We ran ωB97X-D3(BJ) on an intermediate formed when RhCl(CO)2 undergoes gas-phase ligand exchange with Ga(CH3)3 to yield Rh(CH3)(CO)2 and Ga(CH3)2Cl (S = 0, new bonds formed and old bonds not yet broken) and found that its Rh-Cl bond length (bond that breaks during the reaction) is 2.40 angstrom, its Rh-Cl Mayer bond order (bond broken by the reaction) is 0.56, its Ga-C bond length (bond that breaks during the reaction) is 2.32 angstrom, its Ga-C Mayer bond order (bond broken by the reaction) is 0.36, its separation of the rhodium and carbon atoms between which the reaction forms a bond is 2.18 angstrom and its MBO(Rh–C) for the bond formed during the reaction is 0.65.